Computed values

When Cu incorporated on the In sublattice in c-In₂O₃ (charge 0, spin 1, on the In site with 6 O at a mean 2.18 Å, about S6 symmetry, nucleus: In with 6 O at 2.14 to 2.23 Å, 6.36 Å from the atom with the most spin, mean of 6 alike) is calculated with r²SCAN on HSE06 geometries (remark: the isotropic part lacks core polarization), the indium-115 isotropic HFC constant is -1.69 MHz and the anisotropic ¹¹⁵In hyperfine interaction constant b (A∥ = a + 2b) is 0.06 MHz.